DFT results

When a neutral lanthanum vacancy (14-fold site) in rhombohedral La$_{3}$Rh$_{2}$ [R$\bar{3}$, rhombohedral] (30-atom cell, Rh-rich growth conditions) is calculated with r²SCAN+SOC (remark: doubtful: it includes the strain energy of another functional's geometry), the E$_{f}$ is -0.40 eV.
We ran DFT-PBEsol on a neutral scandium vacancy in orthorhombic MgScAlO$_{4}$ [Imma, orthorhombic] (28-atom cell, μ$_{i}$ = μ$_{i}$(pure element)) and found that its E$_{f}$ is 13.00 eV.
We ran OFR2 on neutral silicon on the manganese site (site 2 of 4) in cubic Mn$_{13}$Si$_{3}$ [Pm$\bar{3}$m, cubic] (32-atom cell, Si-rich growth conditions) (remark: doubtful: it includes the strain energy of another functional's geometry) and found that its E$_{f}$ is -2.27 eV.
When a neutral Zn vacancy (site 3 of 3) in Ba2Pt3PdZn4 [P-4m2] (30-atom cell, from the pure elements) is calculated with vdW-DF (remark: doubtful: it includes the strain energy of another functional's geometry), the E$_{f}$ is 0.86 eV.
When a neutral zinc vacancy (site 4 of 5) in tetragonal La$_{2}$Zn$_{7}$Ga [P$\bar{4}$m2, tetragonal] (30-atom cell, μ$_{i}$ = μ$_{i}$(pure element)) is calculated with DFT (r2SCAN), the E$_{f}$ is 1.40 eV.
When neutral niobium on the zirconium site (site 2 of 2) in monoclinic Hf$_{2}$Zr$_{5}$NbN$_{8}$ [P2/m, monoclinic] (32-atom cell, μ$_{i}$ = μ$_{i}$(pure element)) is calculated with r²SCAN+D3(BJ) (remark: doubtful: it includes the strain energy of another functional's geometry), the E$_{f}$ is 1.74 eV.
We ran DFT-PBEsol on a neutral indium vacancy (site 3 of 3) in monoclinic ordered In$_{1.5}$Ga$_{0.5}$S$_{2}$Te [Cm, monoclinic] (30-atom cell, μ$_{i}$ = μ$_{i}$(pure element)) and found that its E$_{f}$ is 1.74 eV.
When a neutral oxygen vacancy in trigonal Cs$_{2}$IrPdO$_{6}$ [P$\bar{3}$m1, trigonal] (30-atom cell, μ$_{i}$ = μ$_{i}$(pure element)) is calculated with r²SCAN+D3(BJ) (remark: not the ground state; doubtful: it includes the strain energy of another functional's geometry), the E$_{f}$ is 1.77 eV.
When a neutral Cs interstitial in CsGaH4 [Pnma] (48-atom cell, from the pure elements) is calculated with r²SCAN+D4 (remark: doubtful: it includes the strain energy of another functional's geometry), the E$_{f}$ is 1.65 eV.
We ran DFT (r2SCAN) on a neutral barium vacancy in rhombohedral BaMg$_{2}$As$_{2}$O$_{8}$ [R$\bar{3}$, rhombohedral] (52-atom cell, μ$_{i}$ = μ$_{i}$(pure element)) and found that its E$_{f}$ is 11.90 eV.
We ran PBEsol+D3 on a neutral P vacancy in In4PAsSb2 [P-4m2] (32-atom cell, from the pure elements) (remark: doubtful: it includes the strain energy of another functional's geometry) and found that its E$_{f}$ is 2.25 eV.
When a neutral N interstitial in Y6PSe3S2 [C2/m] (36-atom cell, from the pure elements) is calculated with DFT-PBEsol, the E$_{f}$ is -0.02 eV.
When a neutral Ba vacancy (13-fold site) in Ba5Bi2P [P-1] (32-atom cell, from the pure elements) is calculated with r²SCAN+SOC (remark: doubtful: it includes the strain energy of another functional's geometry), the E$_{f}$ is 0.47 eV.
When a neutral Sb-on-As antisite in Sc4AsSb3 [Cmmm] (32-atom cell, from the pure elements) is calculated with hybrid DFT (HSE06) (remark: doubtful: it includes the strain energy of another functional's geometry), the E$_{f}$ is 0.76 eV.
We ran r²SCAN+rVV10 on a neutral sulfur vacancy (site 4 of 4) in monoclinic ordered Hg$_{0.25}$Zn$_{0.75}$S [Pm, monoclinic] (32-atom cell, μ$_{i}$ = μ$_{i}$(pure element)) and found that its E$_{f}$ is 1.55 eV.
When a neutral C vacancy (next to 3 Ti and 3 Zr) in Zr2WTi2C5 [R3m] (40-atom cell, from the pure elements) is calculated with r²SCAN+SOC (remark: doubtful: it includes the strain energy of another functional's geometry), the E$_{f}$ is 1.44 eV.
When neutral indium on the aluminum site (site 2 of 2) in tetragonal ordered In$_{0.25}$Al$_{0.75}$Sb [I$\bar{4}$2m, tetragonal] (32-atom cell, μ$_{i}$ = μ$_{i}$(pure element)) is calculated with DFT-PBEsol, the E$_{f}$ is 0.19 eV.
When neutral gallium on the indium site in hexagonal ordered Nb$_{2}$In$_{0.5}$Ga$_{0.5}$B [P$\bar{6}$m2, hexagonal] (32-atom cell, μ$_{i}$ = μ$_{i}$(pure element)) is calculated with DFT-PBEsol, the E$_{f}$ is -0.16 eV.
We ran r²SCAN+D3(BJ) on neutral antimony on the zinc site in trigonal Ca$_{3}$Au$_{2}$Zn$_{2}$Sb$_{4}$ [P$\bar{3}$m1, trigonal] (44-atom cell, μ$_{i}$ = μ$_{i}$(pure element)) and found that its E$_{f}$ is 1.64 eV.
When a neutral native silver interstitial in tetragonal Au$_{3}$Ag$_{2}$ [I4/mmm, tetragonal] (25-atom cell, Ag-rich growth conditions) is calculated with hybrid DFT (HSE06) (remark: doubtful: it includes the strain energy of another functional's geometry), the E$_{f}$ is 3.86 eV.
When neutral iron on the nickel site in rhombohedral Zr$_{2}$Fe$_{3}$Ni [R$\bar{3}$m, rhombohedral] (24-atom cell, μ$_{i}$ = μ$_{i}$(pure element)) is calculated with DFT-PBEsol (remark: not the ground state), the E$_{f}$ is 0.12 eV.
We ran MACE-MPA-0 (machine-learned potential) on a neutral In vacancy in Cu2InAlO4 [Pmma] (32-atom cell, from the pure elements) and found that its E$_{f}$ is 4.55 eV.
When a neutral native zinc interstitial in trigonal ordered Ba$_{0.5}$Sr$_{0.5}$ZnSi$_{0.5}$Sn$_{0.5}$ [P3m1, trigonal] (24-atom cell, μ$_{i}$ = μ$_{i}$(pure element)) is calculated with DFT-PBEsol, the E$_{f}$ is 0.60 eV.
When a neutral native gold interstitial in monoclinic K$_{4}$AgAuP$_{2}$ [C2/m, monoclinic] (32-atom cell, μ$_{i}$ = μ$_{i}$(pure element)) is calculated with DFT (r2SCAN) (remark: doubtful), the E$_{f}$ is 1.53 eV.
We ran DFT-PBEsol on neutral cobalt on the iridium site in tetragonal TiIrCo$_{2}$ [P4/mmm, tetragonal] (32-atom cell, μ$_{i}$ = μ$_{i}$(pure element)) and found that its E$_{f}$ is 0.81 eV.
We ran SOGGA on a neutral gold vacancy (site 2 of 4) in triclinic PdAu$_{7}$Ag$_{4}$ [P$\bar{1}$, triclinic] (24-atom cell, μ$_{i}$ = μ$_{i}$(pure element)) (remark: doubtful: it includes the strain energy of another functional's geometry) and found that its E$_{f}$ is 1.40 eV.
When neutral tin on the germanium site (site 2 of 5) in orthorhombic ordered Sn$_{0.1}$Si$_{0.4}$Ge$_{0.5}$ [Imm2, orthorhombic] (30-atom cell, μ$_{i}$ = μ$_{i}$(pure element)) is calculated with DFT (r2SCAN), the E$_{f}$ is 0.36 eV.
We ran DFT (r2SCAN) on a neutral Al-on-Sb antisite (site 4 of 4) in In7AlSb8 [Amm2] (32-atom cell, from the pure elements) and found that its E$_{f}$ is 2.05 eV.
When a neutral Ga vacancy (next to 4 As) in Ga2B4As3Sb3 [P3m1] (36-atom cell, from the pure elements) is calculated with DFT (r2SCAN), the E$_{f}$ is 2.06 eV.
When neutral aluminum on the palladium site in tetragonal La$_{2}$Ir$_{3}$PdAl$_{4}$ [P$\bar{4}$m2, tetragonal] (40-atom cell, μ$_{i}$ = μ$_{i}$(pure element)) is calculated with rev-vdW-DF2 (remark: doubtful: it includes the strain energy of another functional's geometry), the E$_{f}$ is 1.26 eV.
We ran mBEEF on neutral phosphorus on the nitrogen site in orthorhombic Ga$_{2}$AlN$_{2}$P [Imm2, orthorhombic] (30-atom cell, μ$_{i}$ = μ$_{i}$(pure element)) (remark: doubtful: it includes the strain energy of another functional's geometry) and found that its E$_{f}$ is 1.22 eV.
We ran DFT-PBEsol on neutral vanadium on the tantalum site (next to 3 Ta, 1 Ti and 12 V) in trigonal TiTa$_{3}$V$_{8}$ [P3m1, trigonal] (36-atom cell, μ$_{i}$ = μ$_{i}$(pure element)) and found that its E$_{f}$ is 0.75 eV.